| formula | space group | functional | electron effective mass [m0] |
|---|---|---|---|
| SrCaMgP2 | Cmc21 | EV93 | 0.38 |